* CaN2Th [#141]: DFT-r2SCAN heat of formation -1.6 eV per atom
* BN3Sr3 [#123]: r2SCAN+rVV10 heat of formation -1.2 eV per atom
* Hg7Ga11Ge7P25 [P1]: DFT-r2SCAN heat of formation -0.2 eV per atom
* Li2NbO6Os [#146]: DFT-r2SCAN heat of formation -2.1 eV per atom
* NiP [P63/mmc]: DFT-PBE heat of formation -0.4 eV per atom
* La3SiTe6 [#10]: DFT-r2SCAN heat of formation -1.4 eV per atom
* ClFe3O6Sr2 [#4]: DFT-r2SCAN heat of formation -2.2 eV per atom
* WOs2 [I4/mmm]: DFT-PBE heat of formation 0.1 eV per atom
* TlAcTe2 [R-3m]: HSEsol heat of formation -1.3 eV per atom
* Ca7Gd2O10 [#166]: DFT-r2SCAN heat of formation -3.3 eV per atom
* CaNi2Si2 [#139]: r2SCAN+rVV10 heat of formation -0.7 eV per atom
* LiLaTe2 [R-3m]: DFT-r2SCAN heat of formation -1.6 eV per atom
* BiLa2Pt2 [#127]: DFT-PBE heat of formation -1.1 eV per atom
* Zn2(Se2)2·11H2O [#4]: r2SCAN+rVV10 heat of formation -1.0 eV per atom
* Ti4WC5 [R-3m]: DFT-r2SCAN heat of formation -0.8 eV per atom
* AgNaO2 [#12]: DFT-r2SCAN heat of formation -0.8 eV per atom
* HfReSi [#189]: DFT-PBE heat of formation -0.8 eV per atom
* VSn2 [Fddd]: DFT-PBE heat of formation 0.0 eV per atom
* LaO(OH) (lanthanum hydroxide oxide) [#4]: r2SCAN+rVV10 heat of formation -2.8 eV per atom
* Fe2K6O5 [#8]: DFT-r2SCAN heat of formation -1.5 eV per atom
* NaCuSe [P63/mmc]: DFT-r2SCAN heat of formation -0.7 eV per atom
* AlSrZn [#194]: DFT-r2SCAN heat of formation -0.2 eV per atom
* BaPRu [#129]: DFT-r2SCAN heat of formation -1.0 eV per atom
* CrKSe [#129]: DFT-r2SCAN heat of formation -0.8 eV per atom
* PdSbTi6 [#200]: DFT-r2SCAN heat of formation -0.4 eV per atom
* FeO2Tl [#1]: DFT-r2SCAN heat of formation -1.3 eV per atom
* NbS2V [#164]: DFT-PBE heat of formation -0.9 eV per atom
* Cl8Fe2Pt [#12]: r2SCAN+U+rVV10 heat of formation -0.8 eV per atom
* As2Os3P4 [#10]: DFT-r2SCAN heat of formation -0.5 eV per atom
* PtBrCl [P-1]: r2SCAN+rVV10 heat of formation -0.4 eV per atom
* CuFeO(PO4) [C2/c]: r2SCAN+rVV10 heat of formation -1.8 eV per atom
* VMo2N3 [P63/mcm]: DFT-r2SCAN heat of formation -0.7 eV per atom